DFT results

[RPBE//rev-vdW-DF2] reaction TaH3(NH3)Cp2* → TaH2(NH3)Cp2* + H* on N-terminated ε-TaN(10-11) (remark: an adsorbate's ring lies on the surface, and has nearly left its metal; a lower path, on which other bonds change too, may exist): activation energy from the adsorbed reactant = 0.37 eV
[RPBE//rev-vdW-DF2] Ir(acac)3* -> Ir(CH3C(O)CC(CH3)O)(acac)2* + H* on Ir(211), CH3 precoverage 5.5 per nm², 1.82 nm² cell, acac: acetylacetonate (remark: the reactant is unbound in this method, so this means little): activation energy from the adsorbed reactant = 0.91 eV
[rev-vdW-DF2] dissociation of adsorbed CH3CH2I into adsorbed CH2CH2I and H on Cl-precovered Mo(110) (8.9 Cl atoms per nm²), 1.12 nm² cell (remark: this method missed its lab check on clean surfaces' barriers; the barrier may be too high, as the path starts above the reactants' lowest state; the layer rearranges into a higher form than its reference, and a lower one may exist): activation energy from the adsorbed reactant = 1.73 eV, E_TS − E(gas-phase reactant) = 1.41 eV
[r2SCAN+rVV10//rev-vdW-DF2] Si3H8* → SiH3SiH2* + SiH3* on acac-precovered (1.9 nm⁻²) Ni/Si-terminated NiSi(111), 1.54 nm² cell, acac: acetylacetonate (remark: the same calculation in rev-vdW-DF2 missed its lab check on clean surfaces' barriers; an adsorbed state may be short-lived; the surface itself rearranges; only an estimate, as no saddle converged): activation energy from the adsorbed reactant = 0.46 eV